DFT results

1. BeZn2Te3 [P3m1], at 1 GPa: QSGW theoretical band gap 3.21 eV
2. MgZnO2 [P4/mmm]: DFT (LDA) volume 9.3 Å³/atom
3. Cd2GeSn3Se6 [C2/m]: PET-OMAD-S (machine-learned potential) (remark: doubtful: the cell and its end members may not have kept one structure) energy of mixing from CdSnSe2 and GeSnSe2 in the P4/mmm structure 0.900 meV/atom
4. Ge4S2SeTe [Cm], at 0.5 GPa: DFT (PBEsol) lattice constant a 6.973 Å, lattice constant b 3.906 Å, lattice constant c 12.90 Å, density 5.409 g/cm³, mean distance to the nearest neighbour 2.580 Å, shortest distance from S to its first shell of neighbours 2.498 Å
5. La6Al2O [Fm-3m]: WC theoretical band gap 0.00 eV
6. InGa3P3Sb [P3m1]: hybrid DFT (HSE06) volume 23.7 Å³/atom
7. Ca2CuAl3 [R-3m]: MACE-MPA-0 (machine-learned potential) (remark: without LO-TO splitting) highest zone-center phonon 287 cm-1
8. Sn5C [P3m1]: r2SCAN+rVV10 density of states within about 0.2 eV of the Fermi level 0.249 states/eV per atom